First-principles data

Within transition-state theory on rev-vdW-DF2//r²SCAN+rVV10 (no better than guessing on published processes), the initial uptake of tetrakis(dimethylamido)hafnium after the inhibitor butanethiol (100 Pa; a layer with a one-molecule gap in each cell wherever it stays) on TiN(111) with a full O layer on the sites of the next N layer and one third of the O terminated by H, versus amorphous HfO₂ (6.7 OH/nm²) (precursor partial pressure 10 Pa) (remark: this method missed its lab check on sticking probabilities; first steps on ideal surfaces, not a film's selectivity; one patch of a glass that a learned potential made; the limits are for a further step that takes 1 s or no time; this approach missed its lab check on selectivity; uptake on HfO2 is rough; uptake on oxidised TiN is rough) is found to have a lower limit of log10 of the uptake rate on oxidised TiN over that on HfO₂ at 150 °C of 0.0, a lower limit of log10 of the uptake rate on oxidised TiN over that on HfO₂ at 250 °C of 0.0, an upper bound on log10(rox-TiN/r_HfO₂) at 150 °C of 1.0 and an upper bound on log10(rox-TiN/r_HfO₂) at 250 °C of 2.7.